Simulation summary

[r²SCAN+rVV10] bare molybdenum(110), reaction AlEt3 → AlEt2* + Et* (AlEt3 = triethylaluminium) at a full inhibitor layer of butanethiol (bound by BuSH → C4H9S* + ½ H2; 5.9 per nm²), less one molecule per cell,, A = 1.54 nm² per cell (remark: not checked against measurements; the inhibitors move aside, over an unknown barrier): reaction energy from the separated reactants to the adsorbed products = 0.48 eV
[optB88-vdW//r²SCAN+rVV10] bare ruthenium(0001), reaction HfI4 → HfI3* + I* at a full inhibitor layer of 3-hexyne (bound by hexyne → C6H9* + ½ H2; 3.2 per nm²), less one molecule per cell,, A = 1.57 nm² per cell (remark: not checked against measurements; other bonds change too; the inhibitors move aside, over an unknown barrier): reaction energy from the separated reactants to the adsorbed products = -1.34 eV
[HSE06-D3(BJ)//r²SCAN+rVV10] amorphous SiO₂ film surface with an areal OH density of 4.1/nm², reaction O-H* + Ru(tmm)(CO)3 → O-Ru(CO)3(tmm·H)* (Ru(tmm)(CO)3 = tricarbonyl(trimethylenemethane)ruthenium) at a full inhibitor layer of CF3COOH (bound by CF3COOH + OH* → C2O2F3* + H2O; 3.4 per nm²), less one molecule per cell,, A = 1.45 nm² per cell (remark: not checked against measurements; one patch of a glass that a learned potential made; the slab has a lower form): reaction energy from the separated reactants to the adsorbed products = -0.18 eV
[rev-vdW-DF2] elementary step cyclo[CCCH₂CH₂CCCH₂CH]* + O* -> cyclo[CCCH₂CHCCCHCH₂]* + OH* on the Ir(211) surface (remark: not checked against measurements): energy change of the surface reaction, each species adsorbed on its own = 0.05 eV